First-principles data

With r²SCAN+rVV10, we obtain for amorphous In62Ge18Sn13Zn7 oxide (remark: a learned potential made the glass) a harmonic phonon specific heat at 100 K of 0.174 J g⁻¹ K⁻¹, a harmonic phonon specific heat at 150 K of 0.251 J g⁻¹ K⁻¹, a harmonic phonon specific heat at 200 K of 0.311 J g⁻¹ K⁻¹, a harmonic phonon specific heat at 250 K of 0.355 J g⁻¹ K⁻¹, a harmonic phonon specific heat at 300 K of 0.387 J g⁻¹ K⁻¹ and a harmonic phonon specific heat at 400 K of 0.428 J g⁻¹ K⁻¹.
With r²SCAN+rVV10, we obtain for amorphous Ta40Ba31Ti17Ge12 oxide (remark: a learned potential made the glass) a harmonic phonon specific heat at 500 K of 0.396 J g⁻¹ K⁻¹ and a harmonic phonon specific heat at 600 K of 0.409 J g⁻¹ K⁻¹.
With r²SCAN+rVV10, we obtain for amorphous Sb26Ge20Se54 (remark: a learned potential made the glass) a harmonic phonon specific heat at 500 K of 0.276 J g⁻¹ K⁻¹ and a harmonic phonon specific heat at 600 K of 0.278 J g⁻¹ K⁻¹.
With r²SCAN+rVV10, we obtain for amorphous indium-arsenic-selenium (17 at.% In, 29 at.% As and 54 at.% Se) (remark: a learned potential made the glass) a harmonic phonon specific heat at 100 K of 0.213 J g⁻¹ K⁻¹, a harmonic phonon specific heat at 150 K of 0.252 J g⁻¹ K⁻¹, a harmonic phonon specific heat at 200 K of 0.270 J g⁻¹ K⁻¹, a harmonic phonon specific heat at 250 K of 0.279 J g⁻¹ K⁻¹, a harmonic phonon specific heat at 300 K of 0.284 J g⁻¹ K⁻¹ and a harmonic phonon specific heat at 400 K of 0.290 J g⁻¹ K⁻¹.
With r²SCAN+rVV10, we obtain for a-B4N (ρ = 2.949 g/cm³) (remark: a learned potential made the glass; the glass is under strong stress) a harmonic phonon specific heat at 100 K of 0.106 J g⁻¹ K⁻¹, a harmonic phonon specific heat at 150 K of 0.283 J g⁻¹ K⁻¹, a harmonic phonon specific heat at 200 K of 0.502 J g⁻¹ K⁻¹, a harmonic phonon specific heat at 250 K of 0.727 J g⁻¹ K⁻¹, a harmonic phonon specific heat at 300 K of 0.935 J g⁻¹ K⁻¹ and a harmonic phonon specific heat at 400 K of 1.27 J g⁻¹ K⁻¹.
With r²SCAN+rVV10, we obtain for amorphous carbon (ρ = 2.3 g/cm³) (remark: a learned potential made the glass) a harmonic phonon specific heat at 500 K of 1.27 J g⁻¹ K⁻¹ and a harmonic phonon specific heat at 600 K of 1.44 J g⁻¹ K⁻¹.
Calculations on a-(Al0.89La0.11)2O3 with r²SCAN+rVV10 (remark: a learned potential made the glass) yield a harmonic phonon specific heat at 500 K of 0.832 J g⁻¹ K⁻¹ and a harmonic phonon specific heat at 600 K of 0.874 J g⁻¹ K⁻¹.
With DFT-r2SCAN, we obtain for amorphous Fe45Al20Co20B15 (remark: a learned potential made the glass) a harmonic phonon specific heat at 500 K of 0.535 J g⁻¹ K⁻¹ and a harmonic phonon specific heat at 600 K of 0.544 J g⁻¹ K⁻¹.